| crystal | space group | case | functional | remark | result |
|---|---|---|---|---|---|
| dissociation of adsorbed BBB into adsorbed B2 and B on the Al/Ni-terminated NiAl(110) surface | - | - | rev-vdW-DF2 | this method missed its lab check; the saddle has no imaginary mode on a rigid slab; the surface itself rearranges | forward activation barrier from the adsorbed reactant 1.11 eV |
| NiSi₂ | - | A step (close-packed, with a square microfacet) on the (111) surface, fluorite structure, unreconstructed, terrace ending in a whole Si-Ni-Si layer, one layer high, from the vicinal (223) surface with terraces 15.4 Å wide, lowest-energy edge termination in PBEsol at midway chemical potentials, whose least coordinated atom is Si with 5 neighbours, stoichiometric, mean over the Ni atoms with 7 neighbours within 2.80 Å | PBEsol | - | displacement Δz from the ideal bulk site along the outward normal of the vicinal surface -0.02 Å; average bond length change relative to bulk -0.6 %; centre of gravity of the occupied d states referenced to the Fermi energy -3.23 eV |
| gas-phase reaction e + CaF₂ → CaF + F⁺ + 2e | - | - | ωB97M-V//ωB97X-D3(BJ) | not checked against measurements | Eth (thermochemical, 0 K) 23.47 eV |
| 2 QL α-In₂Se₃ film (octahedral sides in, tetrahedral sides out) sheared from AbBcA BaCcB to AbBcA CbAaC stacking order | - | +4% in-plane biaxial strain, sites labeled bottom to top, uppercase for anions and lowercase for cations | rev-vdW-DF2 | the same calculation in r2SCAN+rVV10 missed its lab check; rough, as the gap is nearly or fully closed; sensitive to the choice of valence shells | shear domain-wall width w from the Frenkel-Kontorova (FK) model 2.66 nm |
| hydroxylated monoclinic HfO₂(001) with a bridging OH coverage of 7.6 per nm², in which 5.7 OH per nm² have been replaced by Br | - | 1.05 nm² surface cell | r²SCAN+rVV10 | - | vacuum-referenced VBM of the slab's upper half -7.18 eV; E_LUMO − E_vac for the upper half of the slab -3.80 eV |
| amorphous indium-gallium oxide (1:1 In:Ga) | - | O atom (bonded to 1 In and 2 Ga; 3.73 Å from the defect) at interstitial H (charge -1; as a hydroxyl; nearest metals Ga at 2.3 Å, In at 2.5 Å, In at 2.8 Å, In at 3.1 Å and In at 3.4 Å) | r2SCAN | such values missed their lab check; a learned potential made the glass; metals trap two of the electrons, and in HSE06 such forms are almost never as stable as charge +1; includes a lasting rearrangement of the glass | ¹⁷O NMR quadrupolar coupling parameter C_Q 6.28 MHz; EFG tensor asymmetry 0.19 |
| low-density a-InGaZnO₄ model with ρ = 5.24 g·cm⁻³ | - | Ga atom (with a share of the trapped electrons; neighbours O at 1.86, 1.89 and 1.95 Å; nearest metal Ga at 2.58 Å; 1.44 Å from the defect) at an O vacancy holding one H (charge -1; as H on metal; the missing O was bonded to 2 Ga and 1 Zn; nearest metals Ga at 1.4 Å, Ga at 1.4 Å, Zn at 1.9 Å, Ga at 3.8 Å and In at 3.8 Å) | r²SCAN ΔSCF | not checked against measurements; a learned potential made the glass; metals trap two of the electrons, and in HSE06 such forms are almost never as stable as charge +1; without the cell's charged background, about 0.2 eV higher per unit of positive charge | core-electron binding energy shift ΔCEBE of Ga 2p from the Ga mean in the defect-free film -0.41 eV |
| chlorine-passivated Si(100)-2×1 surface with one chlorine atom on each dimer atom | - | etch step (*Si)2SiCl2 + H2O(g) → (*Si)SiCl2(OH) + *SiH (H2O breaking the Si-Si back bond; once the site has reacted with 1 Cl2), 1.18 nm² surface cell | r²SCAN+rVV10 | includes the strain of a crowded layer | zero-point energy term ΔZPE in the reaction barrier from the adsorbed state 0.06 eV; zero-point energy correction to the TS energy with respect to the isolated reactants 0.08 eV; ZPE correction to the reactant adsorption energy 0.02 eV; ΔZPE of reaction, from isolated reactants to product 0.03 eV |
| hexagonal ScCuGe | P6̄2m | r2SCAN-optimized geometry | r2SCAN | - | ρ₀λ product along a (constant mean free path approximation) 82.9 ×10⁻¹⁶ Ω m²; c-axis ρ₀λ figure of merit in the constant-mean-free-path approximation 33.7 ×10⁻¹⁶ Ω m²; ρλ product (constant mean free path, from the direction-averaged conductivity) 55.8 ×10⁻¹⁶ Ω m² |
| Rh(CH₂CHCH₂)₃ + AlCl₃ → Rh(CH₂CHCH₂)₂Cl + Al(CH₂CHCH₂)Cl₂ (gas-phase ligand exchange) | - | - | PBE0-D3(BJ)//ωB97X-D3(BJ) | not checked against measurements | enthalpy of the singlet transition state for step 1 of 2 relative to the separated reactants at 298 K -56.5 kJ mol⁻¹ |
| COS adsorbed on amorphous Al2O3 with 7.2 OH per nm² | - | coverage 0.90 per nm², intact | r²SCAN+rVV10 | one small patch, and a learned potential made the glass; the surface is metastable, as it has a lower form | adsorption-induced deformation energy of the surface 0.02 eV; ΔE_def of the adsorbate 0.00 eV; ΔE_int of the deformed adsorbate and slab -0.49 eV; non-local van der Waals contribution to the adsorption energy -0.23 eV; ZPE change on adsorption 0.02 eV; maximum harmonic frequency of the adsorbate 2105 cm⁻¹ |
| anatase-phase TiO₂ in which 1 Zn and 2 Ta replace Ti atoms in a cell of 8 formula units | - | space group Cm, lowest-energy configuration sampled, fully relaxed at zero pressure | r²SCAN+rVV10 | not checked against measurements | shortest unit-cell edge 3.797 Å; intermediate lattice parameter 3.808 Å; longest lattice parameter 9.811 Å; formula unit volume Vfu 35.47 Å3; maximum atomic displacement from ideal positions 0.21 Å |